DFT (PBEsol) predicts that SnGe2C4Si [Ama2] has a volume per atom of 12 Å^3/atom. DD-RSH-CAM predicts that C14H20CuF12N2O2 [P2/c] has a theoretical E_gap of 9.4 eV. HISS gives intermetallic FeCo [Pnma] a theoretical E_gap of 0.0 eV. Experimentally, FeCo (phase not stated) has a band gap of 0 eV (metallic, no gap). DFT (PBEsol) gives intermetallic Ni4AuSn5 [P4/mmm] a ΔE_f of 0.0 eV atom⁻¹. mBEEF predicts that Zn4SiGe3As8 [C2] (remark: doubtful: it includes the strain energy of another functional's geometry) has a ΔE_f of -0.2 eV atom⁻¹. MACE-MPA-0 (machine-learned potential) gives Sn5Te6 [R-3m] (remark: doubtful: it includes the strain energy of another functional's geometry) a ΔE_f of -0.3 eV atom⁻¹. TPSS predicts that CuNCO [P21/m] has a theoretical direct gap E_g,dir of 3.018 eV. vdW-DF2 predicts that Al4Zr2C5 (aluminum zirconium carbide) [R-3m] ((10-10)-plane biaxial strain: +1.5%) has a density of electronic states g(E) within roughly 0.4 eV on either side of the Fermi level of 0.164 states/eV per atom. HSE06 hybrid DFT gives AsTe [Fm-3m] a theoretical E_gap of 0.0 eV. HISS gives CSe2 [Cmce] (under 3 GPa) a theoretical direct gap E_g,dir of 2.296 eV and a hole effective mass (harmonic mean over directions) of 0.440 m_e. MS2 predicts that Hf6SiGe5 [C2] (remark: doubtful: it includes the strain energy of another functional's geometry) has a ΔE_f of -0.7 eV atom⁻¹. MACE-MPA-0+D3(BJ) (machine-learned potential) gives IrSbTe [P213] (+2% biaxial strain in the (111) plane) a volume per atom of 22 Å^3/atom. r2SCAN meta-GGA gives Ba2AlGaSn2H2 [P3m1] (uniaxial [0001] strain of +1.5%) a lattice parameter a of 4.568 Å, a unit-cell edge length c of 21.78 Å, a crystal density of 5.152 g/cc, a mean nearest-neighbour (NN) spacing of 2.215 Å, a shortest Sn–neighbor distance in the first coordination shell of 2.704 Å and a maximum first-shell bond length around tin of 2.723 Å. HSE06+BSE gives C6H11NO5 [P1] (under 2 GPa) an E_b (lowest direct exciton) of 2.916 eV, a lowest dipole-allowed exciton energy of 4.899 eV and a n at 589 nm including e–h interaction of 1.688. HSE06 hybrid DFT predicts that ReTe2 (rhenium telluride) [P-6m2] (remark: doubtful: it includes the strain energy of another functional's geometry) has a ΔE_f of 0.1 eV atom⁻¹. HSE06 hybrid DFT predicts that Cs3RhO4 (cesium rhodium oxide) [I4/mmm] has a largest local spin magnetic moment μ_spin of 0.926 μ_B. HSE06 hybrid DFT gives MnSnSe4 (manganese tin selenide) [P2/m] (↑↑ spin arrangement) a net magnetic moment μ of 0.5 Bohr magnetons per atom. vdW-DF-cx predicts that CuRuAl2 [P4/mmm] (remark: doubtful: it includes the strain energy of another functional's geometry) has a ΔE_f of -0.4 eV atom⁻¹. DFT (PBEsol) gives intermetallic WMoCo8Al2 [P3m1] a lowest Γ-point phonon frequency excluding acoustic modes (imaginary reported as negative) of 57.66 cm-1. PBEsol+SOC predicts that Li3NpSe4 [Fmmm] has a density of electronic states g(E) within roughly 0.4 eV on either side of the Fermi level of 0.590 states/eV per atom, a largest local spin magnetic moment μ_spin of 2.173 μ_B and a magnitude of the largest atomic orbital magnetic moment of 2.233 μ_B. HSEsol gives YLuSi2 (yttrium lutetium silicide) [Amm2] a volume per atom of 20 Å^3/atom. rev-vdW-DF2 gives ordered GeSe0.5Te0.5 [P21/m] a volume per atom of 26 Å^3/atom. rev-vdW-DF2 predicts that As2SO2 [P1] (P1 site ordering, fraction of unlike pairs = 56%) has a theoretical E_gap of 2.3 eV. SevenNet-l3i5 (machine-learned potential) predicts that Y2AgGe6 [Amm2] has a ΔE_f of -0.3 eV atom⁻¹.